First-principles data

Q: What does G0W0@ωB97X-D3(BJ)//ωB97X-D3(BJ) give for gaseous Al(acac)3 (name: tris(acetylacetonato)aluminium) (remark: not checked against measurements)?
A: The binding energy of occupied level 26 (counted from the highest, with levels of like energy grouped) is 31.7 eV.